With r2SCAN, we obtain for V₃Cr₃B₄ [Amm2, orthorhombic] a Bader partial charge averaged over V sites of 0.90 e, a Bader partial charge averaged over Cr sites of 0.61 e and a Bader partial charge averaged over B sites of -1.13 e.